Calculated properties

Crystal & Space group & System & Theory & Result \\
\hline
A15 SnTa$_{3}$ & - & - & DFT (PBEsol) & E$_{f}$ -0.1 eV/atom \\
HfV$_{2}$Si & Fm-3m, No. 225 & - & PET-OMat-S (machine-learned potential) & cell volume per atom 15 A^3/atom \\
ordered CdS$_{0.5}$Se$_{0.5}$ & P-4m2, No. 115 & - & PBEsol+D3 & cell volume per atom 26 A^3/atom \\
Ti3Ta2Co4Cu & P4mm & on the lattice of Ti3Ta2Ru4Cu & RPBE & density of states N(E) averaged over approximately E$_{F}$ ± 0.2 eV 0.887 states/eV per atom; near-E$_{F}$ spin polarization 40.87 %; maximum local spin moment 1.316 μB \\